First-principles data

Cu at the symmetric Σ11 (113)[11̄0] tilt GB in face-centered cubic Ir (substituting for Ir, 8.16 solute atoms per nm²) was studied in r2SCAN meta-GGA, where its minimum Cu-Ir internuclear distance equals 2.51 Å, its shortest Cu–Cu interatomic distance equals 2.72 Å, its Bader partial charge on the Cu solute equals 0.33 e and its expansion normal to the boundary relative to the clean boundary equals -0.14 Å.